Calculated properties

Q: What does HSE06 hybrid DFT give for a vacancy of Al in θ-Al2O3 (space group C2/m) (charge +2, spin 3/2, on the Al site with 4 O at a mean 1.77 Å, about C1 symmetry) (remark: a lower, rearranged state exists; the state is in doubt; the ground state is unsure)?
A: The summed spin population Σρ(Al) is -0.04 electrons and the summed spin population Σρ(O) is 3.04 electrons.

Task: estimate the PBEsol on HSE06 geometries result for the C_{N}–v_{N} pair in aluminium nitride (net charge -1, electron spin 1/2, roughly Cs local symmetry).
Answer: summed spin population Σρ(Al) 0.71 electrons, summed spin population Σρ(C) 0.00 electrons and summed spin population Σρ(N) 0.29 electrons